AlAgSTe (space group Cc, #9)
functional: optB86b-vdW
volume: 25 Å^3/atom

Sn₂Sb₂STe₄ (space group P3̄m1, #164)
functional: LDA
volume: 29 Å^3/atom

Ni5Al3 (space group Cmmm), +2% biaxial strain in the (010) plane
functional: r²SCAN
volume: 12 Å^3/atom

CsHS (space group P2₁/m, #11)
functional: AM05
volume: 32 Å^3/atom

ZnMgO₂ (space group I4₁/amd, #141), -0.75% biaxial strain parallel to (001)
functional: WC
volume: 10 Å^3/atom

Al₂AsSb (space group P4̄m2, #115), -2.4% biaxial strain parallel to (001)
functional: r²SCANh
volume: 25 Å^3/atom

HfZrS3Se (space group Cm)
functional: r²SCAN+D3(BJ)-ATM
volume: 24 Å^3/atom

Sb₃Se₂ (space group R3̄m, #166), -3.6% biaxial strain parallel to (0001)
functional: GAM
remark: doubtful: it relaxed to a cell whose proportions differ from the given one's by over 8%
volume: 33 Å^3/atom

Zn3V2O8 (space group Cmce)
functional: MACE-MPA-0 (machine-learned potential)
volume: 12 Å^3/atom

VNiInBr₆ (space group P312, #149)
functional: HISS
remark: not the ground state
volume: 27 Å^3/atom

PtPdTi₆ (space group Pm3̄, #200), +2.25% biaxial strain parallel to (110)
functional: EAM (force field)
volume: 18 Å^3/atom

LuFCl₂ (space group C2/c, #15), under an applied pressure of 8 GPa
functional: MS0
volume: 18 Å^3/atom

PdCsBr₃ (space group C2/m, #12), +3% biaxial strain parallel to (100)
functional: PBEsol
volume: 37 Å^3/atom

RhNa₂CsCl₆ (space group R3̄, #148), under an applied pressure of 8 GPa
functional: PET-MAD-S 1.6 (machine-learned potential)
volume: 22 Å^3/atom

Sc₂LaBaO₆ (space group Fm3̄m, #225)
functional: PBEsol
volume: 14 Å^3/atom

NiZr₃O (space group Cmcm, #63), -0.75% biaxial strain parallel to (010)
functional: r²SCAN
volume: 16 Å^3/atom